Simulation summary

* gaseous SMe2: PBE0-D3(BJ) S-L bond length (L bound through C) 1.796 angstrom, IAO charge on the central S 0.11 e, central-atom S charge from Bader charge analysis 0.03 e